Simulation summary

tetragonal InGa₄P₂As₃ (I4̄m2) / GGA-PBEsol (remark: without LO-TO splitting) / highest phonon wavenumber at q = 0 (without LO–TO splitting) 346 cm^-1
tetragonal Ti₃Zn₂Ge (P4/mmm) / DFT-LDA / formation energy from the elements -0.33 eV per atom